Computed values

Compound  System  Theory  QTAIM charge of the reacting Cu atom at the transition state [e]  QTAIM charge of the reacting O atom at the transition state [e]  QTAIM charge of the reacting Hf atom at the transition state [e]  QTAIM charge of the reacting Cl atom at the transition state [e]
clean Cu(111)  reaction [C7H5O2]* + HfCl4 → Cl* + [C7H5O2]HfCl3* at a full inhibitor layer of benzoic acid (bound by PhCOOH → C7H5O2* + ½ H2; 5.4 per nm²), less one molecule per cell,, 1.48 nm² cell  r²SCAN+rVV10  -0.27  -1.27  2.43  -0.60